{"compound": "NaLiCa2Cl6", "space_group": "R3, #146", "method": "r2SCAN", "net magnetization [Bohr magnetons per atom]": 0.00}
{"compound": "TlBiS2", "space_group": "I4_1/amd, #141", "method": "r2SCAN+rVV10", "E_form [eV/atom]": -0.38}